DFT results

the reaction Al(iPr-amd)(CH3)2* → Al(iPr-amd)(CH3)* + CH3* on Al-terminated Ni2Al3(10-11), iPr-amd: N,N'-diisopropylacetamidinate
functional: r2SCAN+rVV10//rev-vdW-DF2
remark: this method puts whole depositions too far uphill
reaction energy with each species adsorbed separately: -0.88 eV

reaction Rh(cod)(Cp)* + O* → Rh(Cp)* + cyclo[CH(O)CH2CH2CHCHCH2CH2CH]* on Rh(211), cod: 1,5-cyclooctadiene
functional: rev-vdW-DF2
remark: this method puts whole depositions too far uphill; an adsorbate's ring lies on the surface, and has nearly left its metal
reaction energy with each species adsorbed separately: -0.80 eV

elementary step CH3CCHC(CH3)O* + * → CH3CCHCCH3* + O* on NiAl(100) with Al termination
functional: RPBE//rev-vdW-DF2
remark: not checked against measurements
reaction energy with each species adsorbed separately: -1.23 eV

Si(100)-(2×1):H with one H per dimer atom, etch step H(g) → H (on the site's neighbour Si), with none of the surface's bonds parted, though Si-Si is stretched to 2.9 Å (the first reaction of H• near the C-Si back bond of (*Si)2(*SiH)CH; C in place of the reacting Si atom), 1.18 nm² surface cell
functional: RPBE//r2SCAN+rVV10
remark: not checked against measurements
reaction energy ΔEr (product relative to isolated reactants): -0.97 eV

reaction Ta(N(CH3)2)2* → Ta(N(CH3)2)* + N(CH3)2* on Al-terminated Al3Ta(110) precovered with 17.2 Al per nm², surface cell area 1.4 nm²
functional: optB88-vdW//rev-vdW-DF2
remark: this method puts whole depositions too far uphill; the surface itself rearranges; an adsorbed state may be short-lived
reaction energy with each species adsorbed separately: -0.23 eV

adsorbed CH3CH splitting into adsorbed CH3 and CH on the C54-TiSi2(131) slab (Si/Ti-terminated, axes a < b < c)
functional: optB88-vdW//rev-vdW-DF2
remark: not checked against measurements
reaction energy with each species adsorbed separately: 0.04 eV

the reaction Cu(CF3C(O)CC(CF3)O)* → Cu* + CF3C(O)CC(CF3)O* on Al/Cu-terminated η2-CuAl(001) (axes b < c < a)
functional: r2SCAN+rVV10//rev-vdW-DF2
remark: this method puts whole depositions too far uphill
reaction energy with each species adsorbed separately: -0.07 eV

N2O* → NO* + N* on Ir(111) precovered with 2.9 CH2CHCH2/nm², surface cell area 1.03 nm²
functional: optB88-vdW//rev-vdW-DF2
remark: not checked against measurements
reaction energy with each species adsorbed separately: -1.04 eV

α-cristobalite SiO2(101) with a single-silanol surface concentration of 4.9 × 10¹⁴ cm⁻², reaction O-Zr(NEtMe)3* → O-Zr(NEtMe)(NMeCHMe)* + HNEtMe (hydrogen transfer between ligands; following O-H* + Zr(NEtMe)4 → O-Zr(NEtMe)3* + HNEtMe; the grafted Zr is bonded to one O and one OH of the surface), 1.63 nm² supercell
functional: HSE06-D3(BJ)//r2SCAN+rVV10
remark: not checked against measurements; other bonds change too
reaction energy to the separated products: 1.67 eV
surface reaction energy before desorption of the gaseous product: 0.46 eV
energy of desorption of the volatile reaction product: 1.21 eV

Co(0001) clean surface, reaction Br* + H* → HBr (ligand's removal by adsorbed hydrogen; following HBr → Br* + H*), 0.84 nm² surface cell
functional: r2SCAN+rVV10
remark: not checked against measurements
ΔE_rxn (separated products): 2.57 eV
surface reaction energy excluding product desorption: 2.20 eV
desorption energy of the volatile product: 0.37 eV

reaction Ni(Me-amd)2* → Ni(Me-amd)* + Me-amd* on Ni(111), Me-amd: N,N'-dimethylacetamidinate
functional: r2SCAN+rVV10//rev-vdW-DF2
remark: this method puts whole depositions too far uphill
reaction energy with each species adsorbed separately: 0.03 eV

ZnF2(110), ligand transfer F* + AlCl(CH3)2 → Cl* + AlF(CH3)2, which hands Cl to a top Zn atom (originally bonded to 5 F; already with 1 Cl in place of as many F), 1.65 nm² surface cell
functional: r2SCAN+rVV10
remark: not checked against measurements
ΔE_rxn (separated reactants → separated products, lowest-energy surface configuration found): -0.52 eV

bare (110)-oriented rutile GeO2 surface, etch step *GeBr + HBr(g) → *GeBr-Br + H (on 1 O) (HBr splitting its H-Br bond; once the site has reacted with 1 HBr), 1.07 nm² surface cell
functional: r2SCAN+rVV10
remark: not checked against measurements; other bonds change too; sensitive to the slab's thickness
reaction energy ΔEr (product relative to isolated reactants): -1.51 eV

surface reaction SiBrCl(ads) → SiBr(ads) + Cl(ads) on ScSi(010) with mixed Sc/Si termination (c < a < b)
functional: RPBE//rev-vdW-DF2
remark: not checked against measurements; an adsorbate has partly split
reaction energy with each species adsorbed separately: -1.34 eV

reaction RuCp2* → Ru(cyclo[CCHCHCHCH])(Cp)* + H* on Al/Ru-terminated RuAl(110)
functional: r2SCAN+rVV10//rev-vdW-DF2
remark: this method puts whole depositions too far uphill; an adsorbate's ring lies on the surface, and has nearly left its metal; the slab's lower magnetic state isn't used
reaction energy with each species adsorbed separately: -2.13 eV

bare tetragonal W2N(001), of the β-Mo2N type, etch step *W + *NH2 + HF(g) → *W-F + NH3(g) (HF turning NH2 into NH3; once the site has reacted with 2 HF), 1.46 nm² surface cell
functional: RPBE//r2SCAN+rVV10
remark: not checked against measurements; its electronic state is in doubt; other bonds change too; the surface is metastable, as it has a lower form
overall reaction energy at the most favorable site found, separated reactants to separated products: -0.02 eV

surface reaction CH3CH2OH_ads → CH2CH2OH_ads + H_ads on single-crystal Pt(111)
functional: r2SCAN+rVV10//rev-vdW-DF2
remark: not checked against measurements
reaction energy with each species adsorbed separately: -0.30 eV

β-phase Si3N4(0001) at coverages of 6.0 NH2 nm⁻² and 6.0 NH nm⁻², reaction N-AlEt2* + NH3 + NH3 → N-AlEt(NH2)* + C2H6 + NH3 (co-reactant's ligand exchange; following N-H* + AlEt3 → N-AlEt2* + C2H6; the grafted Al is bonded to one N and two NH2 of the surface), 1.50 nm² supercell
functional: HSE06-D3(BJ)//r2SCAN+rVV10
remark: not checked against measurements
energy of reaction ΔEr (reactants and products both separated): -0.50 eV
overall reaction energy at the most favourable site found (isolated reactants → isolated products): -1.18 eV
reaction energy ΔEr before product desorption, referenced to the separated reactants: -1.07 eV
desorption energy of both gaseous products: 0.57 eV

H-terminated Si0.5Ge0.5(100)-(2×1) with one H per dimer atom, etch step (*Ge)(*Si)(*SiH)GeH + H2O2(g) → (*Ge)(*Si)GeH(OH) + *SiH(OH) (H2O2 breaking the Ge-Si dimer bond), at the reacting Ge, whose initial neighbours H, Si, Si and Ge sit at 1.54, 2.40, 2.46 and 2.44 Å, with cleavage of the 2.46 Å bond, lateral cell area 1.22 nm²
functional: HSE06-D3(BJ)//r2SCAN+rVV10
remark: not checked against measurements; one random arrangement of the alloy
reaction energy ΔEr (product relative to isolated reactants): -4.55 eV

*SiI3 → *SiI2 + *I on the Co/Si-terminated CoSi2(110) facet
functional: r2SCAN+rVV10//rev-vdW-DF2
remark: not checked against measurements; an adsorbate has partly split
reaction energy with each species adsorbed separately: -0.40 eV

amorphous Ta2O5 with 4.7 OH per nm², reaction O-Zr(C5H5)(NMe2)2* + H2O → O-Zr(C5H5)(NMe2)(OH)* + HNMe2 (co-reactant's ligand exchange; following O-H* + ZrCp(NMe2)3 → O-Zr(C5H5)(NMe2)2* + HNMe2; the grafted Zr is bonded to one O of the surface; one surface proton has also moved), 1.27 nm² cell
functional: r2SCAN+rVV10
remark: not checked against measurements; one patch of a glass that a learned potential made; other bonds change too; the starting surface has a lower form
E_rxn (separated products vs. separated reactants): -1.66 eV
energy of the adsorbed products relative to the separated reactants, before desorption: -2.36 eV
desorption energy of the volatile product: 0.70 eV

non-crystalline InGaZnO4 bearing 6.9 surface OH groups per nm², reaction OH* + H2S → SH* + H2O (surface group's replacement), 1.16 nm² supercell
functional: RPBE//r2SCAN+rVV10
remark: not checked against measurements; one patch of a glass that a learned potential made; other bonds change too
energy of reaction ΔEr (reactants and products both separated): 0.03 eV
reaction energy ΔEr before product desorption, referenced to the separated reactants: -0.30 eV
energy of desorption of the volatile reaction product: 0.33 eV

glassy SnO2, reaction Sn-O + HBr → Sn-Br + H-O of one molecule with one Sn-O bond, 3 typical bonds, averaged
functional: r2SCAN+rVV10
remark: this method missed its lab check on reaction energies; a learned potential made the glass; the search is unsure in glasses with a metal; many such bonds gave no path; at some sites it includes a lasting rearrangement of the glass
ΔEr with respect to the isolated gas molecule and the empty glass host (exothermic if < 0): 2.29 eV

hydrogen transfer from cyclo[CH2CH2CH2CH2CH2CH]* to the mixed Mo–Si-terminated tetragonal MoSi2(110) surface, giving cyclo[CH2CH2CH2CH2CHCH]* + H*
functional: optB88-vdW//rev-vdW-DF2
remark: not checked against measurements
reaction energy with each species adsorbed separately: 0.01 eV

CH3CH2I* dissociating into CH2CH2I* and H* on Mo (110) precovered with 1.1 methylbenzene per square nanometre, surface cell area 1.75 nm²
functional: RPBE//rev-vdW-DF2
remark: not checked against measurements; an adsorbed state may be short-lived
reaction energy with each species adsorbed separately: 0.41 eV

reaction Hf(MeCp)* → Hf* + (MeCp)* on Si-terminated HfSi(210) (axes b < c < a)
functional: r2SCAN+rVV10//rev-vdW-DF2
remark: this method puts whole depositions too far uphill
reaction energy with each species adsorbed separately: 1.81 eV

the reaction Hf(MeCp)2* + H* → Hf(MeCp)* + MeCpH* on Hf/N-terminated HfN(100), MeCpH: 1-methylcyclopentadiene
functional: rev-vdW-DF2
remark: this method puts whole depositions too far uphill
reaction energy with each species adsorbed separately: 0.89 eV

surface reaction CH2CCHCCH2_ads → CH2CCHCCH_ads + H_ads on NiSi(010) terminated by both Ni and Si atoms (axis convention b < a < c)
functional: optB88-vdW//rev-vdW-DF2
remark: not checked against measurements
reaction energy with each species adsorbed separately: 0.18 eV